DFT (PBEsol) run on Ta5Nb3 (P4/mmm, #123) finished: average volume per atom = 18 Å^3/atom
r2SCAN meta-GGA run on IrRhZnGa (F-43m), +1.5% biaxial strain in the (110) plane finished: average volume per atom = 14 Å^3/atom